| compound | space group | theory | remark | magnetic moment [μB per atom] |
|---|---|---|---|---|
| hexagonal C1 Li1 N2 W2 | P63/mmc | GGA-PBE | - | 0.00 |
| tetragonal Ge2 Lu1 Os2 | I4/mmm | r²SCAN | - | 0.00 |
| orthorhombic Be1 Cs1 F3 | Cmc21 | r2SCAN0 | - | 0.00 |
| RbCo2F7 | P2/c | r2SCAN+U | - | 0.00 |
| hexagonal B3 Cr1 S6 | P63/m | r²SCAN | - | 0.00 |
| monoclinic Cr1 O6 Ti2 | C2/m | r2SCAN+U+rVV10 | the magnetic order is undecided | 0.22 |
| rhombohedral Ba2 La1 Sb4 | R-3m | r²SCAN | - | 0.00 |
| alpha-elemental boron | R-3m | GGA-PBE | - | 0.00 |
| cubic Ni2 Si1 Ti3 | Fd-3m | r²SCAN | - | 0.33 |
| triclinic Ba1 Mn2 O6 Sb1 | P1 | r²SCAN | - | 0.10 |
| orthorhombic O3 Pt1 Sr1 | Cmcm | vdW-DF3-opt2 | - | 0.00 |
| tetragonal platinum diiodide (PtI2) | P42/m | r2SCAN+rVV10 | - | 0.00 |
| orthorhombic Lu1 Mg3 S5 Tl1 | Pmm2 | r2SCAN+rVV10 | - | 0.00 |
| cubic Cu1 Fe3 S4 Ti1 | P-43m | r²SCAN | - | 1.00 |
| hexagonal Ac1 Mn1 Si1 | P63/mmc | r²SCAN | - | 0.00 |
| KMnCl3 | Pnma | r2SCAN+U | - | 0.00 |
| HfPdGe | P63mc | r²SCAN | - | 0.00 |
| orthorhombic Na1 O1 Rb1 | Cmcm | r2SCAN+rVV10 | - | 0.00 |
| monoclinic Fe3 Ir1 O6 | Pc | r²SCAN | - | 0.00 |
| tetragonal Ge2 Pr1 Rh2 | I4/mmm | GGA-PBE | 4f moments left out | 0.00 |
| KNa3Cl4 | Pm-3m | r2SCAN+rVV10 | - | 0.00 |
| orthorhombic Cs7 F11 Ni2 | Cmmm | r2SCAN+U | - | 0.00 |
| trigonal F6 Ge1 Li1 Na1 | P312 | PBE0 | - | 0.00 |
| trigonal Mn1 S2 Zn1 | P3m1 | r2SCAN+rVV10 | - | 0.00 |
| LaPt2Be | P6222 | r²SCAN | - | 0.00 |
| monoclinic Co4 Fe5 Ge3 O16 | Cm | r2SCAN+U | the magnetic order is undecided | 0.86 |
| NaAlGeSe4 | I-4 | r2SCAN+rVV10 | - | 0.00 |
| triclinic Al4 Mg3 N10 Si3 | P1 | r²SCAN | - | 0.00 |
| Na3PbCr3O8 | R-3m | r2SCAN+U | the magnetic order is undecided | 0.60 |
| TlAgS | C2/m | optB86b-vdW | - | 0.00 |
| Li16Nb2ON8 | R-3 | r²SCAN | - | 0.00 |
| orthorhombic Ag1 Cl2 Cs1 | Cccm | r²SCAN | - | 0.00 |